First-principles data

Q: What does r2SCAN give for Ta3Co2Cu in P-3m1, #164?
A: The DOS near EF (about ±0.2 eV) is 0.746 states/eV per atom.

Q: What does r2SCAN+rVV10 give for YCuAg in Cmcm, #63?
A: The DOS near EF (about ±0.2 eV) is 0.571 states/eV per atom.

Q: What does AM05 give for CaMg3Zn in I4mm, #107?
A: The DOS near EF (about ±0.2 eV) is 0.607 states/eV per atom.

Q: What does TM give for InGa3P3Bi in R3m, #160?
A: The DOS near EF (about ±0.2 eV) is 0.340 states/eV per atom.

Task: estimate the r2SCAN result for Hf3P4 in R-3m (remark: doubtful).
Answer: DOS near EF (about ±0.2 eV) 0.395 states/eV per atom

Q: What does LDA give for MoRu in P4/nmm, #129?
A: The DOS near EF (about ±0.2 eV) is 1.097 states/eV per atom and the ⟨vF⟩ is 3.375 10⁵ m/s.

Task: estimate the OFR2 result for Sr2Pt2Al in Immm, #71.
Answer: DOS near EF (about ±0.2 eV) 0.424 states/eV per atom

Q: What does SCAN give for AgAl7 in C2/m, #12 (keeping the CuAl7 lattice)?
A: The DOS near EF (about ±0.2 eV) is 0.344 states/eV per atom.

Q: What does vdW-DF-C09 give for YNiAuZn in R3m, #160?
A: The DOS near EF (about ±0.2 eV) is 0.558 states/eV per atom and the ⟨vF⟩ is 5.350 10⁵ m/s.

Q: What does HSE06 give for BaPdRhGe2 in I-4m2, #119?
A: The DOS near EF (about ±0.2 eV) is 0.490 states/eV per atom.

Q: What does LDA give for Pd4InGaAl4 in C2/m, #12 (under an applied pressure of 9 GPa)?
A: The DOS near EF (about ±0.2 eV) is 0.246 states/eV per atom.

Q: What does r2SCAN give for Ta3Mo2 in R-3m, #166?
A: The DOS near EF (about ±0.2 eV) is 0.741 states/eV per atom, the directionally averaged bare plasma frequency is 5.643 eV, the ħω_p,c is 5.564 eV, the direction-averaged ρλ is 9.378 10⁻¹⁶ Ω m², the ρ0λ within the basal plane is 8.905 10⁻¹⁶ Ω m² and the ρλ product along [001] is 10.49 10⁻¹⁶ Ω m².